Calculated properties

At the r2SCAN level, fluorine at the Σ5 (310)[001] symmetric tilt grain boundary in fcc copper (one impurity atom per 0.81 nm²) (remark: this method missed its lab check) shows an E$_{seg}$,min (from a bulk Cu substitutional site, negative if bound) of -1.10 eV.